Relaxed structures from a DFT study of La on In's site in InAl3As4 (P-43m)

They can include metastable forms and reference structures, such as a clean host or a free molecule. Learned potentials proposed many of the starting structures, and made any amorphous part.

A periodic cell (Al18As24In5La, charge -4), relaxed in DD-RSH-CAM with forces of up to 0.12 eV/Å left:
48
Lattice="-5.7807 -5.7807 5.7807 -5.7807 5.7807 5.7807 -5.7807 0 -11.5614" pbc="T T T"
As -7.284 1.499 -7.377
Al -8.801 -2.842 -5.878
In -5.745 0.063 -5.839
Al -8.679 2.886 -5.839
La -11.037 -5.344 -5.197
As -7.281 -1.448 -4.382
As -10.054 1.508 -4.284
As -9.412 -3.716 -3.612
Al -11.654 -2.81 -2.984
Al -5.887 -2.888 -2.898
Al -8.68 -0.018 -2.915
Al -2.864 -0.018 -2.9
Al -5.726 2.825 -2.91
Al -11.622 2.872 -2.909
As -4.311 -1.523 -1.543
As -10.127 -1.448 -1.489
As -13.126 1.493 -1.47
As -7.292 1.493 -1.513
As -10.085 4.152 -1.449
Al -8.673 -2.898 -0.084
In -5.769 0.002 -0.008
Al -8.678 2.822 0.039
In -11.575 0.057 0.054
As -4.261 1.55 1.448
As -9.987 -4.292 1.474
As -12.996 -1.615 1.478
As -7.315 -1.503 1.468
As -7.279 4.238 1.492
As -10.073 1.522 1.588
Al -14.499 -0.23 2.844
Al -2.874 0.004 2.77
Al -5.866 -2.917 2.915
Al -8.684 -0.025 2.895
Al -5.764 2.895 2.89
As -4.32 -1.429 4.157
As -7.22 -4.419 4.31
As -10.045 -1.539 4.27
As -13.076 1.392 4.265
As -7.305 1.519 4.257
As -4.336 4.289 4.305
Al -8.591 -2.937 5.707
In -11.538 -0.014 5.79
In -5.784 0.008 5.755
Al -8.704 2.894 5.775
As -7.375 -1.413 7.239
As -7.284 4.258 7.217
As -10.099 1.533 7.303
Al -8.757 0.009 8.709

A periodic cell (Al18As24In5La, charge -3, net moment 1 μB), relaxed in DD-RSH-CAM with forces of up to 0.16 eV/Å left:
48
Lattice="-5.7807 -5.7807 5.7807 -5.7807 5.7807 5.7807 -5.7807 0 -11.5614" pbc="T T T"
As -7.3 1.515 -7.361
In -5.744 0.053 -5.852
Al -8.724 -2.831 -5.849
Al -8.704 2.923 -5.845
La -11.149 -5.384 -5.235
As -7.253 -1.439 -4.36
As -10.055 1.52 -4.292
As -9.478 -3.73 -3.675
Al -5.854 -2.885 -2.897
Al -11.622 -2.771 -2.906
Al -8.679 -0.013 -2.926
Al -2.881 -0.021 -2.922
Al -5.724 2.841 -2.913
Al -11.612 2.888 -2.919
As -4.305 -1.517 -1.534
As -10.091 -1.428 -1.463
As -13.102 1.496 -1.491
As -7.288 1.498 -1.527
As -10.073 4.188 -1.479
Al -8.656 -2.9 -0.069
In -5.775 0.012 -0.017
Al -8.673 2.848 0.017
In -11.584 0.043 0.051
As -10 -4.291 1.461
As -13.009 -1.599 1.484
As -7.299 -1.501 1.469
As -4.264 1.521 1.473
As -7.274 4.242 1.486
As -10.07 1.525 1.558
Al -2.898 -0.025 2.825
Al -5.858 -2.935 2.901
Al -14.461 -0.187 2.854
Al -8.686 -0.015 2.881
Al -5.769 2.884 2.888
As -4.33 -1.477 4.208
As -7.251 -4.412 4.276
As -10.036 -1.535 4.273
As -13.06 1.404 4.264
As -7.303 1.506 4.259
As -4.363 4.308 4.292
Al -8.61 -2.959 5.714
In -11.534 -0.014 5.79
In -5.788 0.006 5.774
Al -8.71 2.873 5.77
As -7.329 4.239 7.238
As -7.352 -1.46 7.251
As -10.083 1.507 7.306
Al -8.733 -0.015 8.705
